monoclinic Ba3SeO6 in C2/m, (010) slab; r²SCAN; surface energy 0.64 J/m²
monoclinic AgCdInSe3 in Cm, (100) slab; r2SCAN+rVV10 (remark: may be polar); surface energy 0.52 J/m²
TiB in Pnma, (210) surface; r²SCAN; surface energy 2.88 J/m²
Mg3CdSe4 in Pmn21, (210) surface; r²SCAN; surface energy 0.45 J/m²